formula, system, method, remark, result
a 5-layer stack of BN in Ab Ca Bc Ca Ac stacking, "sites lettered from the bottom, anions in capitals", r2SCAN+rVV10, -, "interlayer gap d between layers 1 and 2 from the bottom, measured between facing atomic planes 3.277 Å; interlayer gap d between layers 2 and 3 from the bottom, measured between facing atomic planes 3.262 Å; interlayer gap d between layers 3 and 4 from the bottom, measured between facing atomic planes 3.262 Å; interlayer gap d between layers 4 and 5 from the bottom, measured between facing atomic planes 3.289 Å"
4-layer stack of H-MoTe2 in AbA BcB CaC AbA stacking, "stacking order: bottom → top, anions: uppercase", optB86b-vdW, not checked against measurements, "interlayer gap d between layers 1 and 2 from the bottom, measured between facing atomic planes 3.446 Å; interlayer gap d between layers 2 and 3 from the bottom, measured between facing atomic planes 3.447 Å; interlayer gap d between layers 3 and 4 from the bottom, measured between facing atomic planes 3.446 Å"
5-layer stack of WSe2 in AbA BcB CaC AcA BaB stacking, "stacking order: bottom → top, anions: uppercase", optB86b-vdW, not checked against measurements, "interlayer gap d between layers 1 and 2 from the bottom, measured between facing atomic planes 3.197 Å; interlayer gap d between layers 2 and 3 from the bottom, measured between facing atomic planes 3.198 Å; interlayer gap d between layers 3 and 4 from the bottom, measured between facing atomic planes 3.187 Å; interlayer gap d between layers 4 and 5 from the bottom, measured between facing atomic planes 3.198 Å"
5-layer stack of MoS2 in AbA BcB AbA BcB CaC stacking, "stacking order: bottom → top, anions: uppercase", optB86b-vdW, not checked against measurements, "interlayer gap d between layers 1 and 2 from the bottom, measured between facing atomic planes 3.034 Å; interlayer gap d between layers 2 and 3 from the bottom, measured between facing atomic planes 3.034 Å; interlayer gap d between layers 3 and 4 from the bottom, measured between facing atomic planes 3.033 Å; interlayer gap d between layers 4 and 5 from the bottom, measured between facing atomic planes 3.034 Å"
a 5-layer stack of WS2 in AbA BcB CaC AbA BaB stacking, "sites lettered from the bottom, anions in capitals", DFT (LDA), not checked against measurements, "interlayer gap d between layers 1 and 2 from the bottom, measured between facing atomic planes 2.936 Å; interlayer gap d between layers 2 and 3 from the bottom, measured between facing atomic planes 2.940 Å; interlayer gap d between layers 3 and 4 from the bottom, measured between facing atomic planes 2.940 Å; interlayer gap d between layers 4 and 5 from the bottom, measured between facing atomic planes 2.948 Å"
monolayer MoSe2 sandwiched between two WSe2 monolayers in the AbA CaC AbA configuration, "stacking notation starts at the bottom, capitals mark anions, common in-plane lattice imposed on the layers", rev-vdW-DF2, not checked against measurements, "interlayer gap d between layers 1 and 2 from the bottom, measured between facing atomic planes 3.173 Å; interlayer gap d between layers 2 and 3 from the bottom, measured between facing atomic planes 3.173 Å"
monolayer WS2 sandwiched between two MoS2 monolayers in the AbA BaB AbA configuration, "stacking notation starts at the bottom, capitals mark anions, common in-plane lattice imposed on the layers", rev-vdW-DF2, not checked against measurements, "interlayer gap d between layers 1 and 2 from the bottom, measured between facing atomic planes 3.053 Å; interlayer gap d between layers 2 and 3 from the bottom, measured between facing atomic planes 3.053 Å"